Q: What does PBEsol give for Zr6RuSe2 [P-62m, No. 189]?
A: The C33 is 192.5 GPa, the C44 is 73.55 GPa, the ω_max(Γ) of the simulation cell is 239.2 cm-1, the Poisson's ratio (Voigt–Reuss–Hill average) is 0.302, the longitudinal wave velocity of the polycrystalline aggregate is 5.259 km/s and the polycrystalline transverse sound velocity is 2.802 km/s.

Task: estimate the PBEsol result for La3ZnIn2 [P-3m1, No. 164].
Answer: C33 97.49 GPa, C44 18.08 GPa, Poisson's ratio (Voigt–Reuss–Hill average) 0.331, longitudinal wave velocity of the polycrystalline aggregate 3.351 km/s, polycrystalline transverse sound velocity 1.683 km/s and Debye temperature derived from elastic moduli 184.4 K

Task: estimate the PBEsol result for Sc2In3 [P4/m].
Answer: C33 109.3 GPa, C44 53.37 GPa, Poisson's ratio (Voigt–Reuss–Hill average) 0.250, longitudinal wave velocity of the polycrystalline aggregate 4.399 km/s, polycrystalline transverse sound velocity 2.540 km/s and Debye temperature derived from elastic moduli 300.0 K

Task: estimate the PBEsol result for Mg4Rh5Ge [P4/mmm, No. 123].
Answer: C33 198.2 GPa, C44 75.90 GPa, Poisson's ratio (Voigt–Reuss–Hill average) 0.288, longitudinal wave velocity of the polycrystalline aggregate 5.445 km/s, polycrystalline transverse sound velocity 2.972 km/s and Debye temperature derived from elastic moduli 405.8 K